{"compound": "orthorhombic SrLaZn10 intermetallic", "space_group": "Pmmm", "method": "r2SCAN meta-GGA", "imaginary part of the interband dielectric function at 0.5 eV": 75, "imaginary part of the interband dielectric function at 0.75 eV": 39, "imaginary part of the interband dielectric function at 1 eV": 24, "imaginary part of the interband dielectric function at 1.25 eV": 25, "imaginary part of the interband dielectric function at 1.5 eV": 29, "imaginary part of the interband dielectric function at 2 eV": 27}
{"compound": "RbLiTlSe2", "space_group": "C2/m", "method": "r2SCAN+rVV10", "minimum lithium–selenium bond distance d_min [angstrom]": 2.55, "minimum thallium–selenium bond distance d_min [angstrom]": 2.76, "minimum rubidium–selenium bond distance d_min [angstrom]": 3.39}
{"compound": "orthorhombic La3Al2Si3 (lanthanum aluminum silicide)", "space_group": "Cmcm", "method": "r2SCAN meta-GGA", "magnetic polarization J [T]": 0.031, "spin polarization at EF [%]": -26}
{"compound": "trigonal BaMgCdCl6 (barium magnesium cadmium chloride)", "space_group": "P-31c", "method": "r2SCAN+rVV10", "formation energy per atom [eV per atom]": -2.19}
{"compound": "monoclinic K3Sr2TaO6 (potassium strontium tantalum oxide)", "space_group": "C2/m", "method": "r2SCAN meta-GGA", "formation energy per atom [eV per atom]": -2.63}
{"compound": "monoclinic Pd2GeO6", "space_group": "C2/m", "method": "r2SCAN + spin-orbit coupling", "VB spin splitting [meV]": 0.00, "valence-band spin-splitting coefficient α [eV Å]": 0.00, "energy separation of the spin-split conduction bands [meV]": 0.00, "spin-splitting parameter α of the conduction band [eV Å]": 0.00}
{"compound": "monoclinic Pr2Co2Al intermetallic", "space_group": "C2/c", "method": "r2SCAN meta-GGA", "unscreened Drude ħω_p [eV]": 1.81, "lowest bare plasma energy over all polarisations [eV]": 1.52, "lowest plasmon energy ħω_pl [eV]": 12.88, "plasmonic FOM (−Re ε/Im ε) at 633 nm": 0.11, "solar-weighted absorptance of an optically thick sample [%]": 39, "light transmittance τv of a 10 nm layer [%]": 19}
{"compound": "monoclinic Ba3Pb(SO4)4", "space_group": "Pm", "method": "HSE06 hybrid DFT", "calculated smallest direct band-gap energy Eg,dir [eV]": 6.58, "calculated Eg (with SOC) [eV]": 5.62, "calculated direct band gap with SOC [eV]": 5.70}